DFT results

Formula & Space group & Theory & Result \\
\hline
Ba3SrP2N6 & P-3m1 & r2SCAN & energy separation ΔE to the next valence band 0.09 eV \\
tetragonal ZnBaSbH & P4/nmm, #129 & r2SCAN & volumetric mass density 5.64 g/cc \\